DFT results

At the HSE06 level, a neutral Mo-on-Se antisite (next to 2 Mo and 1 W) in WMoS2Se2 in Pmm2 (24-atom cell) shows a calculated E_gap (HOMO-LUMO) of 0.196 eV, a net μ_spin per cell of 2 μB and a largest atomic spin magnetic moment of 1.948 μB.

At the HSE06 level, the neutral Sn vacancy (site 2 of 3) in monoclinic ordered Sn0.75Ge0.25O2 in Cm (36-atom supercell) shows a calculated E_gap (HOMO-LUMO) of 1.242 eV, a net μ_spin per cell of 4 μB and a largest atomic spin magnetic moment of 0.758 μB.

According to HSE06, the neutral Al vacancy in cubic AlAu2Hf3 in Fd-3m (24-atom supercell) has a calculated E_gap (HOMO-LUMO) of 0.000 eV.

According to r2SCAN, W substituting for Ti in perovskite TiYO3 (on 1 of 8 sublattice sites) has a calculated E_gap (HOMO-LUMO) of 0.000 eV.

According to HSE06, Sb substituting for Sn (site 1 of 3) in monoclinic ordered Sn0.1875Ge0.8125 in Cm (on 1 of 6 sublattice sites) has a calculated E_gap (HOMO-LUMO) of 0.000 eV.

According to PBEsol, Al substituting for Ga in monoclinic GaIn2As3 in P21 (on 1 of 4 sublattice sites) has a calculated E_gap (HOMO-LUMO) of 0.000 eV.

According to PBEsol, C substituting for S (site 3 of 3) in orthorhombic HgCu2SiS4 in Pmn21 (12.5% C substitution) has a calculated E_gap (HOMO-LUMO) of 0.082 eV.

According to GW (G₀W₀@r2SCAN), a neutral Cl antisite on the Li site in orthorhombic ordered Rb0.5Li0.5Cl in Cmcm (48-atom supercell) has a calculated E_gap (HOMO-LUMO) of 5.437 eV.

At the PBEsol level, Ti substituting for Rh in triclinic RhRb3F6 in P-1 (on 1 of 4 sublattice sites) shows a calculated E_gap (HOMO-LUMO) of 0.364 eV.

At the MN15 level, Ir substituting for Ta in rhombohedral TaBiBa2O6 (on 1 of 4 sublattice sites) shows a calculated E_gap (HOMO-LUMO) of 2.908 eV, a net μ_spin per cell of 2 μB and a largest atomic spin magnetic moment of 1.338 μB.

According to DD-r2SCANH, Lu substituting for Nb in monoclinic indium niobate (InNbO4) in P2/c (12.5% Lu substitution) has a calculated E_gap (HOMO-LUMO) of 2.770 eV, a net μ_spin per cell of 2 μB and a largest atomic spin magnetic moment of 0.846 μB.

According to HSE06, Cd substituting for In in Na2InRhO4 in P2/m (1 in 4) (remark: doubtful: the k-mesh, or the interpolation on it, may be too coarse) has a calculated E_gap (HOMO-LUMO) of 0.181 eV.